| Formula | Symmetry | System | Functional | Remark | Result |
|---|---|---|---|---|---|
| amorphous ternary oxide containing gallium and zinc in a mole ratio of 2 to 1 | - | O atom (neighbours Ga at 1.88 Å (which has 4 O), Ga at 1.91 Å (4 O), Zn at 1.93 Å (3 O); 2.98 Å from the defect) at an O vacancy (charge +2; the missing O was bonded to 2 Ga and 1 Zn; nearest metals Zn at 2.6 Å, Zn at 3.0 Å, Ga at 3.1 Å, Ga at 3.2 Å and Ga at 3.6 Å), broadening = 1 eV, energy calibrated to expt. ZnO peak | LAK with a full core hole on r2SCAN geometries | such values missed their lab check; a learned potential made the glass | onset of the O K-edge absorption (where the cross-section reaches 0.25 Mb) 532.54 eV; centroid of the O K-edge absorption (over 528 to 548 eV) 538.40 eV; peak energy of the O K-edge absorption (1st of 3 peaks) 533.6 eV; peak energy of the O K-edge absorption (2nd of 3 peaks) 537.4 eV; peak energy of the O K-edge absorption (3rd of 3 peaks) 542.2 eV |
| the reaction Ni(CH2CHCH2)(Cp)* → Ni(Cp)* + CH2CHCH2* on Ni-terminated δ-Ni2Si(100) (axes b < a < c) precovered with 3.8 Cl per nm² | - | 1.05 nm² cell | optB88-vdW//rev-vdW-DF2 | the same calculation in rev-vdW-DF2 missed its lab check on clean surfaces' barriers; the barrier may be too high, as the path starts above the reactants' lowest state; the layer rearranges into a higher form than its reference, and a lower one may exist | energy of the transition state relative to the gas-phase reactant -1.88 eV |
| diamond cubic elemental silicon | No. 227 | substitutional Rh dopant (RhSi) | HSE06 hybrid DFT | unreliable, as a larger cell changes the relaxation energy greatly | relaxation energy (electron capture at charge +1) 0.21 eV |
| Co(CH₂CHCH₂)(CO)₃* dissociation to Co(CO)₃* + CH₂CHCH₂* on Si-precovered CoSi(100) (Co/Si termination, 14.1 Si adatoms nm⁻²) | - | cell cross-section 1.56 nm^2 | rev-vdW-DF2 | this method missed its lab check on clean surfaces' barriers; the surface itself rearranges; the barrier may be far too high, as the path may not begin at the reactant's lowest pose; DFT didn't follow the whole path | activation barrier from the adsorbed reactant 1.19 eV |